{"formula": "rhombohedral PdNiSn4", "sg": "R-3m", "xc": "r2SCAN", "volume per atom [Å3/atom]": 21.4}
{"formula": "trigonal CsGaCdBr6", "sg": "P312", "case": "on the lattice of CsScCdBr6", "xc": "MACE-MPA-0 (machine-learned potential)", "minimum optical phonon frequency ω_min at the Γ point (imaginary modes negative) [cm-1]": 22.26}
{"formula": "monoclinic Sb2O3", "sg": "P21/c", "case": "-1.2% biaxial strain in the (010) plane", "xc": "rVV10", "cell parameter a [angstrom]": 5.608, "lattice parameter b [angstrom]": 8.715, "lattice constant c [angstrom]": 7.495, "volumetric mass density [g/cm³]": 5.803, "mean nearest-neighbour distance [angstrom]": 2.054, "shortest O nearest-neighbour distance [angstrom]": 2.042, "measured": "unstrained Sb2O3 (phase not stated): density = 5.75 g/cm³ (powder)"}
{"formula": "orthorhombic Al3P2As", "sg": "Pmm2", "xc": "PET-OMAD-S (machine-learned potential)", "minimum optical phonon frequency ω_min at the Γ point (imaginary modes negative) [cm-1]": 70.65, "orientation-averaged phonon thermal conductivity at 300 K [W m⁻¹ K⁻¹]": 34.02, "average lattice thermal conductivity of the isotopically pure crystal at 300 K [W m⁻¹ K⁻¹]": 34.02}